Within r2SCAN+rVV10, Gd₃GaO₆(110) [Cmc2₁] on a HfO₂(001) [P4₂/nmc] substrate is found to have a work of separation of 1.47 J m⁻², a shortest nearest-neighbour distance across the interface of 2.04 Å and an interfacial dipole shift of -1.80 eV.

Within r2SCAN+rVV10, P6/mmm YSi2(10-10) on Fm-3m Pt(111), fit 4 is found to have a work of separation of 4.38 J m⁻², a shortest nearest-neighbour distance across the interface of 2.23 Å and a contact potential difference Φ(YSi₂) − Φ(Pt) of -1.28 eV.